Computed values

Ga3P2Sb in I-4m2, +0.8% biaxial strain in the (001) plane by DFT (r2SCAN) => ΔE vs. the undeformed cell 1.052 meV per atom, average in-plane stress (σxx + σyy)/2 (tensile > 0) 0.992 GPa
trigonal Pt₃SSe₂Te₃ in P3m1, No. 156 by r2SCAN+D3(BJ) => formation energy per atom -0.40 eV atom⁻¹
trigonal InCuS₂ in P3m1, No. 156, using the YCuS₂ cell parameters by DFT-PBEsol => lowest ω_opt(Γ) (< 0 if imaginary) 65.34 cm⁻¹
Y2Ni2Te in P-6m2 by DFT-PBEsol => bulk modulus B0 86 GPa